[r²SCAN+D4] AgHgBr3 [Cmc2_1, orthorhombic], (190) facet: surface energy = 0.18 J m-2
[r²SCAN] Ag2Te4O11 [P-1, triclinic]: magnetic moment per atom = 0.00 μ_B/atom
[r²SCAN] Sc5S7 [C2/m, monoclinic], He(i) center: change in total magnetization of the cell upon insertion of one He atom = 0.00 μ_B
[r²SCAN+rVV10] BaPb2As2 [R-3m, rhombohedral], (0001) facet: surface energy = 0.25 J m-2
[r²SCAN] CaSeO4 [I41/a]: average electron effective mass = 0.60 m₀
[r²SCAN+rVV10] AgCu2SbSe4 [I-42m, tetragonal], (112) facet: surface energy = 0.44 J m-2
[r²SCAN] Zn2SiO5 [Imm2, orthorhombic]: clamped-ion permittivity ε_∞ computed with the r2SCAN functional = 2.75
[r²SCAN] Fe5Ge2 [R-3m]: modulus of rigidity = 36 GPa, Young's modulus E = 100 GPa
[HSE06] chalcopyrite MgSiAs2: average volume per atom = 23.4 A^3/atom
[r²SCAN] PbZrO3 [Amm2], (100) surface: surface energy = 0.93 J m-2
[r²SCAN] Ti2GeN [P6_3/mmc, hexagonal]: modulus of rigidity = 93 GPa, Young's modulus E = 239 GPa
[a search for surface states (r²SCAN)] Ga2Ti2O7 [P2_1/c, monoclinic]: calculated extension of empty surface states into the gap from the conduction band edge = 0.00 eV, calculated intrusion of filled surface bands into the bulk gap = 0.59 eV, calculated total in-gap energy width of surface states = 0.59 eV